First-principles data

PBEsol on HSE06 geometries gives the N_O–Li_i center in beta-gallium sesquioxide (charge +1, spin 1/2, on the O site with 3 Ga at a mean 1.87 Å, about C1 symmetry, nucleus: Ga with 4 O at 1.82 to 1.88 Å, 3.41 Å from the atom with the most spin) (remark: the isotropic part lacks core polarization) a ⁶⁹Ga isotropic hyperfine coupling of -9.38 MHz and a Ga-69 dipolar hyperfine constant A_dip (A∥ = A_iso + 2A_dip) of 0.45 MHz.

PBEsol on HSE06 geometries gives the N_As–Se_As center in GaAs (gallium monoarsenide) (charge 0, spin 1/2, about Cs symmetry, nucleus: Ga with 1 N at 2.04 Å, 2 As at 2.50 Å and 1 Se at 2.70 Å, with the most spin) (remark: this charge is never the stable one; the cell is far too small for this state; the isotropic part lacks core polarization) a ⁶⁹Ga isotropic hyperfine coupling of 812 MHz and a Ga-69 dipolar hyperfine constant A_dip (A∥ = A_iso + 2A_dip) of 0.15 MHz.

DD-PBE0 on HSE06 geometries predicts that the Sc_Ga–V_Ga center in GaN (gallium mononitride) (charge 0, spin 3/2, about Cs symmetry, nucleus: Ga with 4 N at 1.93 to 1.94 Å, 1.94 Å from the atom with the most spin, mean of 2 alike) (remark: the isotropic part lacks core polarization) has a ⁶⁹Ga isotropic hyperfine coupling of -30.6 MHz and a Ga-69 dipolar hyperfine constant A_dip (A∥ = A_iso + 2A_dip) of 1.23 MHz.

PBEsol on HSE06 geometries predicts that P_Ga in GaP (gallium monophosphide) (charge -1, spin 1/2, about C3v symmetry, nucleus: Ga with 4 P at 2.35 to 2.37 Å, 3.99 Å from the atom with the most spin, mean of 6 alike) (remark: the isotropic part lacks core polarization) has a ⁶⁹Ga isotropic hyperfine coupling of -8.01 MHz and a Ga-69 dipolar hyperfine constant A_dip (A∥ = A_iso + 2A_dip) of 0.96 MHz.

PBEsol on HSE06 geometries gives Tc on Ga's site in InGaZnO4 [P2/m] (Ga and Zn ordered in rows, charge 0, spin 2, about Cs symmetry, nucleus: Ga with 5 O at 1.91 to 2.02 Å, 3.15 Å from the atom with the most spin) (remark: the isotropic part lacks core polarization) a ⁶⁹Ga isotropic hyperfine coupling of 37.4 MHz and a Ga-69 dipolar hyperfine constant A_dip (A∥ = A_iso + 2A_dip) of 0.99 MHz.

hybrid DFT (HSE06) predicts that the Be_Si–Ga_Si center in 4H-carborundum (4H polytype, charge 0, spin 1/2, on the hexagonal site of Si and the hexagonal site of Si, about C1 symmetry, nucleus: Ga with 4 C at 1.97 to 2.09 Å, part of the defect, 3.57 Å from the atom with the most spin) (remark: not fully relaxed; probably depends on the cell's size; the isotropic part lacks core polarization) has a ⁶⁹Ga isotropic hyperfine coupling of -36.4 MHz and a Ga-69 dipolar hyperfine constant A_dip (A∥ = A_iso + 2A_dip) of 5.40 MHz.

hybrid DFT (HSE06) predicts that Ga on Al's site next to Ga on Al's site in alpha-Al2O3 [R-3c] (charge -1, spin 1/2, about C1 symmetry, nucleus: Ga with 4 O at 1.98 to 2.27 Å, part of the defect and with the most spin) (remark: this charge is never the stable one; the isotropic part lacks core polarization) has a ⁶⁹Ga isotropic hyperfine coupling of 9021 MHz and a Ga-69 dipolar hyperfine constant A_dip (A∥ = A_iso + 2A_dip) of 3.76 MHz.